hexagonal ScCuAgAl3 (space group P63/mmc, #194) was studied in revTPSS, where its density of states within about 0.4 eV of the Fermi energy equals 0.313 states/eV per atom.